Q: What does transition-state theory on PBE0-D3(BJ) give for the gas-phase reaction HfCp2Cl2 + NH3 → HfCpCl2(NH2) + CpH (remark: not checked against measurements; the barrier from the reactants' complex may be much higher)?
A: The log10 k$_{eff}$ (s⁻¹) per molecule at 100 Pa co-reactant pressure and 200 °C is -10.5, the log10 k$_{eff}$ (s⁻¹) per molecule at 100 Pa co-reactant pressure and 300 °C is -8.2 and the log10 k$_{eff}$ (s⁻¹) per molecule at 100 Pa co-reactant pressure and 400 °C is -6.6.

Q: What does r2SCAN+rVV10 give for the band of the antisymmetric Si-Cl stretch of Cl bonded to Si (2 modes per cell) at the reacting site after the step SiCl2(g) + Cl* → SiCl3* (at a surface Si atom) on Si(001)-(2×1) surface covered with adsorbed chlorine (2.4 nm² per periodic cell) (remark: the product may have lower forms)?
A: The average length of the bonds undergoing the stretching vibration is 2.032 Å and the interatomic force constant along the bond axis, from the Cartesian Hessian is 15.6 eV/Å².

Q: What does PBE0-D3(BJ)//ωB97X-D3(BJ) give for the gas-phase protolysis Pt(MeCp)(CH3)3 + HCl → Pt(CH3)3Cl + MeCpH (MeCpH: 1-methylcyclopentadiene) (remark: the same calculation in ωB97M-V missed its lab check on activation energies; a lower saddle may exist)?
A: The ΔH‡(298 K) relative to separated reactants on the singlet surface is 57.3 kJ/mol.

Q: What does RPBE give for interfacial C in the Mo(110)/N-TaN(0001) coincidence interface (N-terminated TaN, WC structure type) (areal solute density 1/1.05 nm⁻², commensurate 15:14 surface cells, θ = 0.4°, ε(TaN) = 1.4%, -0.7%) (remark: not checked against measurements; an idealized interface, with no sites tried inside the TaN)?
A: The min E$_{seg}$ vs. interstitial solute in bulk Mo (E$_{seg}$ < 0: segregation favored) is -1.88 eV.